Calculated properties

Calculations on Hf diffusion in bulk Ir with RPBE (remark: the same calculation in r2SCAN missed its lab check) yield an energy of the substitutional Hf above the most stable state of Hf there of 0.00 eV and an energy of the pair of substitutional Hf and a vacancy on Ir sites above the most stable state of Hf there of 1.42 eV.